First-principles data

free-standing (110) film of 3 cation layers cut from zinc blende (F-43m) AlN, indexed on a 4.4 × 4.4 × 4.4 Å cell, bare; HSE06 on r2SCAN+rVV10 geometries (remark: not checked against measurements; the k-mesh can miss a band edge); electron affinity E_vac − E_C (bulk E_C, avg. of both faces): 2.18 eV